Calculated properties

Task: estimate the PBEsol result for K on In's site in ZnInGaO4 (R3m) (ordered model, charge -2) (remark: its small supercell probably lowers the symmetry).
Answer: on-site force constant of K along the softest direction 3.5 eV/Å², intermediate principal on-site spring constant k_mid of potassium 8.9 eV/Å² and largest eigenvalue of the on-site force-constant matrix of K 8.9 eV/Å²